{"compound": "gaseous n-C3F7OCF=CF2⁻", "system": "doublet, anion of: perfluoro(propyl vinyl ether)", "method": "ωB97X-D3(BJ)", "zero-point energy [eV]": 1.645}